According to r2SCAN+rVV10, SiH2 adsorbate on a bare m-HfO2(-111) slab (coverage 0.76 per nm², intact) (remark: not checked against measurements; a bond of the surface opens) has an adsorption energy (negative if bound) of -1.99 eV.

At the r2SCAN-D4//ωB97X-D3(BJ) level, gaseous CH2FCH2F (name: 1,2-difluoroethane) (remark: not checked against measurements; the ion is at best metastable) shows an anion vertical detachment energy (the anion is in loosely held pieces) of 3.44 eV.

At the PBEsol ΔSCF on r2SCAN+rVV10 geometries level, bare cubic TaN(100), distorted (remark: its lab check passed, but had no case like this; the thin slab distorts; the surface is metastable, as it has a lower form) shows a core-level N 1s binding energy (interior line, in the bulk, from the Fermi level, calibrated to one measured line) of 398.64 eV.

At the ωB97M(2)//PBE0-D3(BJ) level, the gas-phase reaction SiCl2(NMe2)2 → SiCl2(NMe2) + NMe2 (remark: not checked against measurements) shows a bond dissociation enthalpy at 298 K of 418.4 kJ/mol.

At the rev-vdW-DF2 level, Al/Sc-terminated Al3Sc(111) with one Al atom 4.9 Å below the surface replaced by Zn shows a height of Zn above the clean surface's top atoms of -4.92 Å, a displacement of Zn from the lattice site of 0.01 Å, a distance from Zn to the nearest Al of 2.87 Å, a distance from Zn to the nearest Sc of 2.88 Å, a Bader charge of Zn of -0.74 e and a largest displacement of a host atom of 0.02 Å.

According to optB88-vdW//rev-vdW-DF2, the reaction Ir(acac)* → Ir* + acac* on Ir(111) (acac: acetylacetonate) (remark: this method puts whole depositions too far uphill) has a reaction energy (each species adsorbed separately) of 0.53 eV.

At the rev-vdW-DF2 level, the band of the Si-H stretch of SiH bonded to Ge and two Si (one mode per cell) at the reacting site before the step GeH3* → GeH* + H2(g) (at two bonded surface atoms (Ge-GeH3 and Ge-H)) on otherwise hydrogen-terminated Si(110) surface (1.3 nm² cell) (remark: not checked against measurements) shows an infrared intensity (per cell, field normal to the surface) of 8.4 km/mol.

At the r2SCAN level, interstitial O in non-crystalline In-Ga oxide of metal ratio In:Ga = 3:1 (at a site where it rests at charge 0 as a peroxide ion, with O bonded to In at 2.16 Å, In at 2.25 Å, In at 2.45 Å, and O bonded to Ga at 2.01 Å, In at 2.10 Å, Fermi level at the conduction band minimum, against ½O2) (remark: a learned potential made the glass; not checked against measurements, and a related check on crystals missed; one site in one model) shows a formation energy (charge 0) of 0.52 eV and a formation energy (charge -2) of -0.25 eV.